Computed values

ReSTe (space group F-43m); M06-SX; calculated widest gap near the Fermi level: 0.889 eV; calculated gap between filled and empty levels: 0.889 eV
Ga4SrO7 (space group C2/c), P substitutional on O (site 1 of 4), 1 in 14; TASK (remark: doubtful); calculated widest gap near the Fermi level: 1.413 eV
Al7In4GeP12 (space group P1), far pair; HSE06; calculated widest gap near the Fermi level: 1.243 eV; calculated gap between filled and empty levels: 0.678 eV
Ba2SeH2 (space group P-3m1), neutral H self-interstitial, 30-atom cell; HSE06; calculated widest gap near the Fermi level: 3.022 eV; calculated gap between filled and empty levels: 0.000 eV